Calculated properties

[HSE06+D3(BJ)] Sn2Ge2P2IBr, 2D sheet (remark: doubtful): E_vac − E_VBM = 5.47 eV